DFT results

NdGa3(BO3)4 (R32); r2SCAN shifted to the HSE06 gap; refractive index for 589 nm light polarised normal to the c axis: 1.82; refractive index n$_c$ at 589 nm: 1.75
PdAu$_2$Te$_4$ (Imma); r2SCAN+rVV10; width of the energy range where the principal components of Re ε differ in sign: 0.00 eV; interband ε$_2$ averaged over 800–2500 nm: 37